{"compound": "loss of one H atom from adsorbed CH2CHCH2 to the Mo(111) surface, leaving CH2CCH2* and H*", "method": "RPBE//rev-vdW-DF2", "remark": "not checked against measurements", "reaction energy relative to isolated adsorbed species, without coadsorbate interactions [eV]": -0.01}